DFT results

| Compound | Space group | Method | Spin polarization of the current (negative for minority spin) [%] | Minimum plasma frequency over all directions [eV] | Free-carrier plasma frequency along the direction where it is highest [eV] | Resistivity–mean free path product [10⁻¹⁶ Ω m²] | ρλ product along the best axis [10⁻¹⁶ Ω m²] | ρ0λ along the worst transport axis [10⁻¹⁶ Ω m²] |
|---|---|---|---|---|---|---|---|---|
| NbBe12 | I4/mmm | r2SCAN | 0.0 | 4.21 | 5.55 | 16.1 | 11.3 | 20.5 |